Simulation summary

## interstitial O in a stack of amorphous Al2O3 between TiN(001) electrodes, 2.0 Å from the electrode's outer plane at interface 2, 8.6×10¹³ per cm²
PBEsol results
remark: one site in one model; includes a wider rearrangement of the stack; not checked against measurements
formation energy at the electrode's Fermi level (against O2 molecules): -3.73 eV

## model Ru native oxide: disordered RuO$_2$ overlayer on Ru(0001), 3.8 OH per nm², reaction HfCl4 → HfCl3* + Cl* at a full inhibitor layer of (dimethylamino)trimethylsilane (bound by SiMe3(NMe2) + H* → SiC3H9* + C2H7N; 2.5 per nm²), less one molecule per cell,, 1.57 nm² supercell
r2SCAN+rVV10 results
remark: one patch of a glass that a learned potential made
reacting Hf-Cl distance at the transition state: 3.24 Å
reacting Hf-O distance at the transition state: 2.09 Å
reacting Cl-Ru distance at the transition state: 2.38 Å

## single gas-phase pair of neutral Be and B atoms, lowest electronic state identified
scalar-relativistic r2SCAN results
highest occupied orbital energy (0.6 Å apart): -8.11 eV
highest occupied orbital energy (0.7 Å apart): -7.46 eV
highest occupied orbital energy (0.8 Å apart): -6.64 eV
highest occupied orbital energy (0.9 Å apart): -5.82 eV
highest occupied orbital energy (1 Å apart): -5.18 eV
highest occupied orbital energy (1.1 Å apart): -5.24 eV

## single gas-phase pair of neutral Sc and Co atoms, lowest electronic state found, head-on collision, vs. center-of-mass energy
scalar-relativistic PBE0 results
remark: not checked against measurements
distance of closest approach (at 1000 eV): 0.507 Å
distance of closest approach (at 3000 eV): 0.3402 Å

## amorphous InGaZnO$_4$ slab with 12.0 H adatoms per nm² on its originally bare surface, reaction 1/2 H2(g) → H(surface), 1.16 nm² surface cell
rev-vdW-DF2//r2SCAN+rVV10 results
remark: not checked against measurements; a rebuilt layer, which a real surface needn't reach; one patch of a glass that a learned potential made
mean reaction energy (from zero up to this coverage): -0.37 eV
mean reaction energy (from 6.9 per nm² up to this coverage): -0.19 eV

## HfO$_2$ in the antipolar Pbca structure, dual-substituted on the cation sublattice with 6.25% In and 6.25% Ta, zero pressure, one Hf$_{28}$In$_2$Ta$_2$O$_{64}$ SQS
r2SCAN+rVV10 results
remark: not checked against measurements
calculated band gap (counting any defect levels): 4.27 eV

## MnP-type PtSi(010) / 4 atomic planes of hcp Ru(0001) / MnP-type PtSi(010) junction, layers given from bottom to top, coincidence supercell of 3:16:3 surface cells, strain ≤ 3.1%, close-packed directions rotated by 8° then 8° from one crystal to the next
r2SCAN results
remark: an idealized interface; a lower structure may exist
interlayer spacing (between the lower PtSi and the Ru): 2.16 Å
shortest Si-Ru distance (between the lower PtSi and the Ru): 2.36 Å
shortest Pt-Ru distance (between the lower PtSi and the Ru): 2.63 Å

## amorphous In-Ga-Zn oxide (In:Ga:Zn = 1:3:6), Ga atom (bonded to 4 O; 2.95 Å from the defect) at interstitial H (charge +1; as a hydroxyl; nearest metals Zn at 2.5 Å, Zn at 2.5 Å, In at 2.7 Å, Ga at 2.9 Å and Zn at 3.0 Å)
r2SCAN results
remark: such values missed their lab check; a learned potential made the glass; the structure isn't a minimum in HSE06
quadrupole coupling C_Q of ⁷¹Ga: 11.7 MHz
field-gradient asymmetry η: 0.50

## In:Hf$_{0.5}$Zr$_{0.5}$O$_2$ in the antipolar Pbca phase, 12.5 cation% In, with compensating V_O on 3.12% of O sites, zero pressure, one Hf$_{14}$Zr$_{14}$In$_4$O$_{62}$ SQS
HSE06 on r2SCAN+rVV10 geometries results
remark: not checked against measurements
highest filled level relative to the polar Pca21 phase's (aligned at the anions): -0.13 eV
lowest empty level relative to the polar Pca21 phase's (aligned at the anions): 0.32 eV

## [1$\bar{1}$00]-tilt (11$\bar{2}$2) symmetric grain boundary in hexagonal close-packed rhenium
r2SCAN results
radius of the largest interstitial hole, to the nearest nucleus: 2.06 Å

## baddeleyite (zirconium(IV) oxide), iridium-for-zirconium substitution ($\mathrm{Ir_{Zr}}$)
HSE06 results
remark: a charge may not be stable; the carriers may be the host's own
highest stable charge: 3 e

## α-quartz silicon(IV) oxide in P3$_2$21, scandium-for-silicon substitution ($\mathrm{Sc_{Si}}$), charge 0, spin 1/2, about C1 symmetry, nucleus: Sc with 4 O at 1.89 to 2.11 Å, part of the defect, 2.11 Å from the atom with the most spin
DD-PBE0 on HSE06 geometries results
remark: not checked against measurements; HSE06, which gave the structure, may spread the hole too far
quadrupole coupling eQVzz/h of ⁴⁵Sc: -46.4 MHz

## wurtzite Al$_{0.67}$Sc$_{0.33}$N with Zn on 4.17% of the cation sites and O on 4.17% of the anion sites, zero pressure, one Al$_{30}$Sc$_{16}$Zn$_2$N$_{46}$O$_2$ SQS
r2SCAN+rVV10 results
static permittivity perpendicular to c (at fixed strain): 9.44
static permittivity along c (at fixed strain): 14.38

## substitutional aluminum on an tungsten site in a-Ru$_{46}$W$_{28}$N$_{26}$, mean of the per-site values
PBEsol on r2SCAN geometries results
remark: not checked against measurements; a learned potential made the glass; only 2 sites gave a value
substitution energy (against bulk Al and bulk W): -0.29 eV

## aqueous SiH$_2$(SiH$_3$)-SiH$_3$ + H2O reaction assisted by NH$_3$ (Si–Si cleavage in a cluster model of silicon), 3 additional explicit water molecules, 1 M etchant, associative mechanism
ωB97M-V/SMD//B3LYP-D4 results
remark: this method missed its lab check
electronic energy of the product complex relative to the separated reactants: -87.1 kJ/mol

## bare Si(100) p(2×2) surface with tilted dimers, N atom (bonded to 2 C and Si, and to Si of the surface; one of 2 alike) of intact adsorbed SiH2(NMe2)2, at a coverage of 0.85/nm²
PBEsol ΔSCF on r2SCAN+rVV10 geometries results
remark: not checked against measurements; partly dissociated, with a bond stretched by over 18%
core-level N 1s binding-energy shift (relative to N bonded to 2 C and Si in gaseous SiH2(NMe2)2): 0.28 eV

## single V atom on freestanding pristine monolayer 1T-TiS$_2$
HSE06+rVV10 on r2SCAN+rVV10 geometries results
remark: the same calculation in r2SCAN+rVV10 missed its lab check
binding energy (at its deepest site, against the free atom, positive if bound): 4.07 eV
energy relative to the free atom (at the transition state for passing through): -1.97 eV

## vacuum-separated Hf$_{0.5}$Zr$_{0.5}$O$_2$ (011) slab containing 8 cation planes and constructed from the non-centrosymmetric orthorhombic structure (space group Pca2_1), [001] polar axis, Hf and Zr on alternating atomic planes, H$_2$O adsorbed on both surfaces at 5 per 37 Å² each
one-shot HSE06 on r2SCAN+rVV10 orbitals and geometries results
remark: not checked against measurements; some molecules are loosely bound and turn easily; sensitive to the arrangement of H; the k-mesh can miss a band edge
ionisation energy (polarization's positive face): 5.09 eV
ionisation energy (polarization's negative face): 7.85 eV
electron affinity (polarization's positive face): 0.69 eV
electron affinity (polarization's negative face): 3.45 eV
calculated band gap (counting any surface states): 4.40 eV

## gas-phase reaction Cu(P(CH3)3)Cp → CuCp + P(CH3)3
ωB97M(2)//PBE0-D3(BJ) results
remark: not checked against measurements
reaction enthalpy at 298 K: 243.3 kJ/mol

## non-crystalline SiC hydrogenated to 42 at.% H (cell formula Si$_{40}$C$_{44}$H$_{60}$), one Ne atom, lowest-energy site in one cell, centered 2.41 Å from the nearest atom of the pristine glass, shortest contact Ne–H 2.45 Å
PBE0-D3(BJ) on r2SCAN+rVV10 geometries results
remark: not checked against measurements; the glass is a bond-switching model
solution energy (from the free gas, negative if bound): -0.06 eV

## Ir(CH$_3$NC(CH$_3$)NCH$_2$)(CO)$_2$(ads) → Ir(CO)$_2$(ads) + CH$_3$NC(CH$_3$)NCH$_2$(ads) on Ir(111)
harmonic transition-state theory on optB88-vdW//rev-vdW-DF2 results
remark: the same calculation in rev-vdW-DF2 missed its lab check on barriers
log10 of the forward rate constant in s⁻¹ (200 °C): 9.4
log10 of the forward rate constant in s⁻¹ (300 °C): 10.0
log10 of the forward rate constant in s⁻¹ (400 °C): 10.3
log10 of the backward rate constant in s⁻¹ (300 °C, per site at unit coverages): 6.8

## InP (F-43m) at a substitutional Si doping level of 3.1×10²⁰ cm⁻³ (P-site dopant fraction x = 1.56%), periodic supercell, dopant charge state q = 0, undoped r2SCAN+rVV10 cell parameters, site point group -43m
r2SCAN results
remark: not checked against measurements
mean nearest-neighbor distance of Si: 2.539 Å
displacement of Si from the lattice site: 0.00 Å
mean nearest-neighbor distance of the replaced atom in the undoped host: 2.549 Å

## O-terminated TiN(111) (1 ML of O on the sites of the next N layer, with H on one third of the O atoms), C atom (bonded to 3 H and Al; one of 2 alike) of intact adsorbed AlMe2Cl, at a coverage of 1.08/nm²
r2SCAN ΔSCF on r2SCAN+rVV10 geometries results
remark: not checked against measurements; an idealized termination
initial-state part of the C 1s shift (relative to C bonded to 3 H and Al in gaseous AlMe2Cl, after adding the adsorbate-free surface's work function): -1.23 eV

## cyclo-CH(O)CHCHCHCH adsorbed on Mo(111)
rev-vdW-DF2 results
remark: this method missed its lab check
formation energy (against H2O(g), CH4(g) and H2(g)): 3.68 eV